First-principles data

At the PBEsol + Boltzmann transport with a constant mean free path level, Pd7Se2 [P21/c, no. 14] (r²SCAN geometry, b < a < c setting) (remark: the same calculation in r2SCAN missed its lab check; the mean Hall coefficient's sign depends on the scattering that is assumed) shows an orientationally averaged weak-field ordinary Hall coefficient at 295 K of -1.16 ×10⁻¹⁰ m³/C.